W on Hf's site near the interface of amorphous HfO2 on amorphous SiO2, 0.3 Å into the amorphous HfO2 from interface 2, at a site bonded to 7 O
functional: DFT (r2SCAN)
remark: one site in one model; a metastable level in HSE06; includes a wider rearrangement of the stack; not converged with the cell's size; the same calculation in HSE06 missed its lab check
(0/-2) charge transition level above the a-HfO2 VBM: 3.30 eV

O interstitial near the amorphous HfO2/amorphous Al2O3 interface, a-HfO2 side, 3.1 Å from interface 1, nearest neighbors 2 Hf and 1 O (q = +2), 3 Hf (q = -2)
functional: TASK
remark: one site in one model; one charge is only metastable; the glass itself may hold the carrier; includes a wider rearrangement of the stack; the defect moves or rebonds away from this site; not converged with the cell's size; the same calculation in HSE06 missed its lab check
(+2/0) charge transition level above the a-HfO2 VBM: -0.18 eV
(+1/0) charge transition level above the a-HfO2 VBM: -0.12 eV